Calculated properties

compound, space group, theory, DD-r²SCANH E_g(min. direct) − E_g(fundamental) [eV]
Al₄SbAs₃, "P-43m, cubic", DD-r2SCANH with spin-orbit coupling, 0.00
CaZn3O4, Cm, DD-r2SCANH with spin-orbit coupling, 0.00
Ga₂Al₄O₉, "P-3c1, trigonal", DD-r2SCANH with spin-orbit coupling, 0.04
Sc₂SiO₅, "C2/c, monoclinic", DD-r2SCANH, 0.11
AgZnGaTe3, C2221, DD-r2SCANH with spin-orbit coupling, 0.00
La₂Ti₂O₇, "C2/m, monoclinic", DD-r2SCANH with spin-orbit coupling, 0.08
Nb₃TeI₇, "R3m, rhombohedral", DD-r2SCANH with spin-orbit coupling, 0.06
NbO(AsO4), Cc, DD-r2SCANH with spin-orbit coupling, 0.04